Calculated properties

Compound	Space group	Case	Functional	Remark	Result
wurtzite GaN	P63mc	interstitial W, net spin 2 μB at charge +2 and 1 μB at charge +1, in a metastable form at charge +2	HSE06	such energies were too low in their lab check	vertical photoluminescence energy for electron capture at charge +2 0.24 eV; vertical photoionisation energy for electron release from charge state +1 2.20 eV; E_em^vert (h⁺ capture, initial q = +1) 1.01 eV; vertical optical ionization energy, hole to the valence band, initial charge state +2 2.98 eV
regular Si-Si bond near the nitrogen-incorporated SiO₂/Si(001) interface	-	1.2 Å into the Si from interface 1, total charge 0, reaction: Si-Si + H2O → Si-OH + H-Si	r2SCAN + transition-state theory with a kT/h prefactor	one path at one site in one model; not checked against measurements	log10(k_f/s⁻¹) with zero-point energy correction at 125 °C -10.4; log10(k_f/s⁻¹) with zero-point energy correction at 400 °C -0.7; common logarithm of the zero-point-corrected back-reaction rate in s⁻¹ at 125 °C -4.6; common logarithm of the zero-point-corrected back-reaction rate in s⁻¹ at 400 °C 2.8
one Rh atom on free-standing monolayer 1T-SnS2 with one S vacancy in the upper face	-	where it lands from below	r2SCAN+rVV10	the spin state depends on the k-mesh	net spin magnetization 1 μ_B
reaction Ru(acac)3* → Ru(CH3C(O)CHC(CH2)O)(acac)2* + H* on Ru(0001) precovered with 5.0 H per nm²	-	1.59 nm² cell, acac: acetylacetonate	rev-vdW-DF2	this method missed its lab check on clean surfaces' barriers; the search may have missed a lower arrangement of the layer	E_a from the adsorbed reactant 0.12 eV; change in transition-state energy from the clean surface, with both energies relative to the gas 0.24 eV
Wulff shape of polar orthorhombic (Pca21) Hf0.5Zr0.5O2	-	polar axis c, with water at a chemical potential of -1.0 eV from a free molecule's energy at 0 K, built from the faces (001), (010), (011), (100), (101), (110), (111)	r2SCAN+rVV10	not checked against measurements	area share of the (111) faces 29 %; area share of the (100) faces 6 %; area share of the (010) faces 7 %; area share of the (001) faces 16 %; area share of the (110) faces 30 %; area share of the (011) faces 6 %
amorphous SiO₂ slab bearing 4.1 OH per square nanometer of surface	-	band of the O-H stretch of OH bonded to Si (2 modes per cell) at the reacting site before the step O-H* + SiMe3Cl → O-SiMe3* + HCl, in-plane cell area of 1.5 nm²	rev-vdW-DF2	such values missed their lab check in r2SCAN+rVV10; one small patch, and a learned potential made the glass	intensity-weighted ⟨ν̃_harm⟩ 3718 cm^-1
free-standing (001) slab of polar orthorhombic (Pca21) ZrO₂ with 6 cation layers	-	polar c axis, 1×2 supercell, 2 OH⁻ adsorbed on the positive surface and as many H⁺ on the negative surface per 53 Å² cell	one-shot HSE06 on r2SCAN+rVV10 orbitals and geometries	this method missed its lab check; sensitive to the arrangement of H; the k-mesh can miss a band edge	ionization energy from the bulk VBM at the positive polar surface 7.49 eV; bulk-based ionization potential (IP) of the negative polar face 6.57 eV
indium gallium zinc oxide (ZnInGaO₄)	R3m	Zn-site Ge	DD-RSH-CAM	a further charge may be stable	highest stable defect charge state 2 e; lower end of the stable charge-state range 0.00 e